Within r2SCAN ΔSCF on HSE06 geometries, an O atom (bonded to 3 Hf at 2.04 to 2.07 Å; 2.6 Å from the defect's centre; 3.6 Å into the amorphous HfO2 from the interface) at an O vacancy (charge 0; 5.3 Å into the amorphous HfO2 from the interface) in a stack of HfO2/Si(001) stack (remark: atoms' shifts narrowly missed their lab check; one small model of the interface) is found to have an oxygen 1s binding energy minus its average over the interior of the amorphous HfO2 lacking the defect of -0.29 eV.
A surface N atom (bonded to 2 Si, and to Si of the adsorbate; 0.3 Å below the adsorbate-free surface's top heavy atom) beside reacted SiH3(NMe2) (split into C2H8NSi (on N and Si) and H (on Si)) on bare β-Si3N4(0001) (coverage 0.67 per nm²) was studied in r2SCAN on r2SCAN+rVV10 geometries (remark: the surface is metastable, as it has a lower form; other products may be lower), where its atoms-in-molecules (AIM) charge on N in the ground state equals -2.31 e and its Bader charge on core-ionised N, counting the hole's positive charge equals -1.73 e.
BH-covered Ir(100) (1.19 nm² cell) was studied in rev-vdW-DF2, where its E_form per adsorbate (mean, 0.8 nm⁻², reference states BH3(g), H2(g)) equals -2.65 eV, its E_form per adsorbate (mean, 2.5 nm⁻², reference states BH3(g), H2(g)) equals -2.66 eV, its E_form per adsorbate (mean, 5.0 nm⁻², reference states BH3(g), H2(g)) equals -2.67 eV, its E_form per adsorbate (mean, 7.6 nm⁻², reference states BH3(g), H2(g)) equals -2.60 eV, its E_form per adsorbate (mean, 10.1 nm⁻², reference states BH3(g), H2(g)) equals -2.45 eV and its E_form per adsorbate (mean, 13.4 nm⁻², reference states BH3(g), H2(g)) equals -2.31 eV.
Within r²SCAN, N on O's site in amorphous In-Ga-Zn oxide (In:Ga:Zn = 2:2:1) (at an O site originally bonded to Ga at 1.86 Å, Ga at 1.92 Å, In at 2.17 Å) (remark: a learned potential made the glass; not checked against measurements, and a related check on crystals missed; a single hole may be bound too weakly; one site in one model) is found to have an E_CBM - E(+/0) of 0.69 eV and an E(+/0) - E_VBM of 0.70 eV.
Within RPBE//r2SCAN+rVV10, the reaction HCl(g) → Cl(surface) + 1/2 H2(g) on initially unpassivated gold (111) surface with chlorine adsorbed to an areal density of 20.6 atoms/nm² (0.87 nm² cell) (remark: r2SCAN+rVV10 missed its lab check; a lower structure may exist; a rebuilt layer, which a real surface needn't reach) is found to have a mean energy change of the reaction on going from zero to this coverage of 0.65 eV.
Within RPBE on r2SCAN geometries, Fe on C's site in Ta2C (space group P-3m1) (rich limits set by the pure elements or spontaneous vacancies, ignoring other compounds) (remark: not checked against measurements) is found to have a solution energy of Fe under Ta-rich conditions, relative to bulk Fe of 4.40 eV and a solution energy of Fe under C-rich conditions, relative to bulk Fe of 6.38 eV.
a single W adatom on one pseudomorphic layer of Mo grown on Ta(110) was studied in transition-state theory on r2SCAN+rVV10 (remark: not checked against measurements; the added element's arrangement is assumed), where its per-path rate constant for hopping in the lowest-barrier direction at 25 °C equals 0.093 s⁻¹, its per-path rate constant for hopping in the lowest-barrier direction at 100 °C equals 37 s⁻¹, its per-path rate constant for hopping in the lowest-barrier direction at 250 °C equals 34000 s⁻¹ and its per-path rate constant for hopping in the lowest-barrier direction at 400 °C equals 1.5e+06 s⁻¹.
Within HSE06, a Si vacancy near the Al2O3/Si(001) interface (4.6 Å into the Si from interface 2, the lower (001) face of Si against Al2O3, at a site bonded to 4 Si, Fermi level at the VBM of Si, against Si) (remark: one site in one model; not checked against measurements) is found to have a formation energy, charge state +2 of 3.98 eV, a formation energy, charge state +1 of 3.69 eV and a formation energy, charge state 0 of 3.68 eV.
Within r²SCAN, As on Si's site next to Cl on C's site in 4H-SiC (space group P63mc) (on the hexagonal site of Si and the quasi-cubic site of C, net spin 1 μB at charge +3 and 0 μB at charge +2) (remark: the pair isn't bound at some charges; such energies were too low in their lab check) is found to have a vertical emission energy for radiative electron capture at charge state +3 of 1.61 eV and an E_abs for hole photoemission to the valence band from q = +3 (vertical) of 0.99 eV.
Within r2SCAN+rVV10//rev-vdW-DF2, the reaction Ni(CH2CHCH2)(Cp)* → Ni(Cp)* + CH2CHCH2* on Ni/Si-terminated NiSi(111) precovered with 2.6 N(CH3)2 per nm² (1.16 nm² cell) (remark: the same calculation in rev-vdW-DF2 missed its lab check on clean surfaces' barriers; the barrier may be too high, as the path starts above the reactants' lowest state; the layer rearranges into a higher form than its reference, and a lower one may exist; it binds differently on the clean surface) is found to have a ΔΔE_TS (covered − clean, each vs. gas phase) of 1.24 eV.
Within r2SCAN on r2SCAN+rVV10 geometries, an N atom (in C6H18N3Zr; bonded to 2 C and Zr, and to Zr of the surface) of the adsorbed product of the step O-H* + Zr(NMe2)4 → O-Zr(NMe2)3* + HNMe2 on hydroxylated m-ZrO2(001) at a bridging OH coverage of 7.5 nm⁻² (coverage 0.93 per nm²) (remark: the product may have lower forms) is found to have an atoms-in-molecules (AIM) charge on N in the ground state of -1.29 e, a Bader charge on core-ionised N, counting the hole's positive charge of -1.21 e and an adsorbate Bader electron gain in the core-hole state (overstates charge transfer) of 0.20.
Within RPBE//rev-vdW-DF2, F loss from TaF5* to give TaF4* and F* on the Al-terminated (110) facet of Al3Ta already carrying 17.2 H adatoms per nm² (1.4 nm² cell) (remark: the surface itself rearranges; the search may have missed a lower arrangement of the layer; may include a further rebuilding of the surface; any barrier to entering the layer is left out) is found to have a TS energy vs. gas-phase reactant of 0.04 eV.
Within r2SCAN+rVV10, a single Y adatom on Ru(10-10) (remark: this method missed its lab check on barriers; the program warned about an electronic state; the slab's magnetism may be an artefact) is found to have a second-lowest directional hopping barrier for surface diffusion of 1.200 eV.
Cu on Ag's site at the 1/2⟨110⟩ edge dislocation in Ag (space group Fm-3m) (Burgers vector 1/2⟨110⟩, line along ⟨112⟩, glide plane (111), one defect per 9.9 Å of line) was studied in RPBE on PBEsol geometries (remark: the same calculation in r2SCAN missed its lab check), where its binding energy to the dislocation (positive = attractive) equals 0.13 eV.
A Ni atom (in C5H7NiO2; bonded to 2 O, and to 2 O of the surface) of the adsorbed product of the step O-H* + Ni(acac)2 → O-Ni(acac)* + Hacac on α-cristobalite SiO2(101) with 4.9 single silanols per nm² (coverage 0.61 per nm²) was studied in r2SCAN+rVV10 (remark: the product may have lower forms), where its shortest Ni–O bond equals 1.91 Å, its largest bond length d(Ni–O) equals 1.93 Å, its shortest Ni–O bond length to the surface equals 1.83 Å, its longest Ni–O bond length to the surface equals 2.09 Å and its height relative to the topmost heavy atom of the surface before adsorption equals 0.9 Å.
wet-etch cleavage of the Si-C bond of Si(OH)3-CH2F by F⁻ in water (cluster stand-in for an as-deposited or plasma-exposed low-k film) (3 further explicit waters, etchant at 1 mol/L, associative path) was studied in ωB97M-V/C-PCM//B3LYP-D4 (remark: this method missed its lab check; the change with temperature is unreliable), where its base-10 logarithm of the per-bond Eyring rate in s⁻¹ at 80 °C and an etchant concentration of 1 mol L⁻¹ equals -6.4.
the oxidation of the Si–Ge bond in the SiGe cluster model SiH(GeH3)(OH)-GeH3 by ClO⁻ in water (3 further explicit waters, etchant at 1 mol/L, one-step oxidation) was studied in r2SCAN-D4/SMD//B3LYP-D4 (remark: this method missed its lab check; the change with temperature is unreliable; only the oxidant's O transfer was searched, and its Cl transfer may be much faster; ωB97M-V's barriers for Ge and SiGe are far above those from measured etch rates), where its base-10 logarithm of the per-bond Eyring rate in s⁻¹ at 80 °C and an etchant concentration of 1 mol L⁻¹ equals 5.5.
Vacancy-assisted tin migration in vanadium nitride (VN) (space group P-6m2, #187) (on V's site, paired with a vacancy of V) was studied in optB86b-vdW on r2SCAN geometries (remark: not checked against measurements; a structure wasn't relaxed in its final electronic state; activation energies built on it missed their lab check), where its migration barrier within the (001) plane equals 2.73 eV, its E_m (3D), upper bound equals 2.96 eV and its peak energy of the highest impurity–vacancy exchange step, measured from the most strongly bound impurity–vacancy pair equals 1.50 eV.
Sb-doped Si3Ge (P-4m2, 1.04% of Si sites substituted, 3.8×10²⁰ cm⁻³) (ordered alloy, periodic array of neutral dopants, site beside 2 Si and 2 Ge, at the undoped r2SCAN lattice, site symmetry mm2, no spin-orbit coupling) was studied in LAK on r2SCAN geometries (remark: the same calculation in HSE06 missed its lab check; another form is close in energy, and other methods may prefer it), where its optical effective mass for E ∥ c (pure host, rigid bands, equal electron count) equals 0.368 m0 and its conductivity effective mass perpendicular to c (pristine host, rigid-band model, same electron density) equals 0.487 m0.
Within HSE06 on r2SCAN+rVV10 geometries, a free-standing (110) film of 6 cation layers cut from tetragonal (P42/nmc) Hf0.5Zr0.5O2 (indexed on a 3.6 × 3.6 × 5.2 Å cell, Hf and Zr in alternate planes, with 2 HCl taken up on each face per 26 Å² cell) (remark: not checked against measurements; the bare film is only metastable; it may have no barrier to the lower form; only metastable) is found to have an adsorption energy per HCl relative to the bare film (negative if favorable) of -1.413 eV.
A Zn atom (neighbours O at 1.89, 2.00, 2.02 and 2.03 Å; nearest metal Zn at 2.76 Å; 5.36 Å from the defect) at an O vacancy holding one H (charge 0; as H on metal; the missing O was bonded to 2 In and 2 Zn; nearest metals In at 1.9 Å, Zn at 2.2 Å, In at 2.3 Å, Zn at 2.3 Å and In at 3.3 Å) in amorphous In-Ga-Zn-O (In:Ga:Zn = 4:2:3) was studied in r²SCAN (remark: a learned potential made the glass; this form is never the stable one in HSE06), where its site-projected s spin magnetisation (PAW sphere) equals 0.002 electrons, its p contribution to the atom's net spin in its projector augmented-wave (PAW) sphere equals 0.001 electrons and its d spin density integrated over the atom's PAW sphere equals 0.002 electrons.
the surface step N2H4* + F* → NH2NH* + HF* on an Mo(321) slab carrying 10.8 preadsorbed F atoms per nm² (1.11 nm² cell) was studied in r2SCAN+rVV10//rev-vdW-DF2 (remark: the same calculation in rev-vdW-DF2 missed its lab check on clean surfaces' barriers), where its activation energy of the reverse reaction from the separately adsorbed products equals 0.48 eV.
The (P_Se–O_Se) defect complex in 2H-tungsten diselenide (space group P63/mmc, #194) (2H polytype, at the measured lattice, charge 0, C1 symmetry, atom: the defect's O, with 3 W as neighbours) was studied in r²SCAN, where its largest principal self-force constant with all other atoms frozen equals 15.3 eV/Å², its intermediate principal value of the onsite force-constant tensor Φ_ii (all other atoms clamped) equals 13.7 eV/Å² and its self-force constant along the softest principal axis with the rest of the lattice frozen equals 13.3 eV/Å².
The (H_i–Si_Al) defect complex in corundum (aluminum oxide) (net spin 1 μB at charge -1 and 0 μB at charge -2, in a metastable form at charge -1) was studied in r²SCAN (remark: it has rearranged away from the named sites), where its mass-weighted atomic displacement between the relaxed -1 and -2 charge states equals 2.14 amu^½ Å and its maximum ionic displacement between the -1 and -2 charge states equals 0.29 Å.